At the transition-state theory on HSE06-D3(BJ)//r²SCAN+rVV10 with a CCSD(T) cluster correction level, the reaction O-SnMe3* + H2O → O-SnMe2(OH)* + CH4 (co-reactant's ligand exchange; following O-H* + SnMe4 → O-SnMe3* + CH4; the grafted Sn is bonded to one O of the surface) on α-cristobalite SiO2(101) with a single-silanol density of 4.9 nm⁻² (simulation box cross-sectional area: 1.63 nm2) (remark: r2SCAN+rVV10 missed its lab check on barriers) shows a log10(k/s⁻¹) from the adsorbed state at 300 °C of -1.5 and a log10(k/s⁻¹) from the adsorbed state at 400 °C of 0.7.